formula & space group & functional & result \\
\hline
tetragonal Sc2MgAg3 & No. 123 & DFT (r2SCAN) & atomic volume 19.4 Å³ per atom \\
orthorhombic Y2Pd2Cu & No. 71 & DFT (r2SCAN) & ΔEf -0.69 eV per atom \\